| Crystal | System | Functional | Remark | Interstitial or interstitialcy S defect energy, with the most stable S state there as zero [eV] |
|---|---|---|---|---|
| S diffusion along the coincidence interface of Ir(111) with bcc Ta(110) | matched at 6:5 surface cells, rotated by 19.5°, Ta strained by 0.8% and -1.3% | GGA-PBEsol | the same calculation in r2SCAN missed its lab check; an idealized interface; metastable, as the host can rebuild around the defect; the defect probably lies lower away from the interface | 0.00 |